First-principles data

Sn<sub>2</sub>Zn<sub>2</sub>Sr in P4/nmm by DFT (r2SCAN) → interband contribution to ε<sub>2</sub> at 3 eV 21, interband contribution to ε<sub>2</sub> at 5 eV 4.7
IrNi<sub>5</sub> in Cmmm by DFT (r2SCAN) → interband contribution to ε<sub>2</sub> at 0.5 eV 122, interband contribution to ε<sub>2</sub> at 0.75 eV 71, interband contribution to ε<sub>2</sub> at 1 eV 49, interband contribution to ε<sub>2</sub> at 1.25 eV 43, interband contribution to ε<sub>2</sub> at 1.5 eV 36, interband contribution to ε<sub>2</sub> at 2 eV 25